First-principles data

GaAlB3N5 [R3m], -0.75% equibiaxial strain in (0001) by r2SCAN meta-GGA → lattice constant a 2.786 Å, lattice constant c 34.59 Å, density 4.268 g/cm³, mean distance to the nearest neighbour 1.619 Å, shortest distance from Al to its first shell of neighbours 1.778 Å, longest distance from Al to its first shell of neighbours 1.876 Å
TaMoSi4C6 [P3m1] by r2SCAN meta-GGA → density of states within about 0.4 eV of the Fermi level 0.293 states/eV per atom
Pt2B [Pnnm] by WC → density of states within about 0.2 eV of the Fermi level 0.243 states/eV per atom
PdGe [P2_13], external pressure of 5 GPa by r2SCAN meta-GGA → density of states within about 0.2 eV of the Fermi level 0.306 states/eV per atom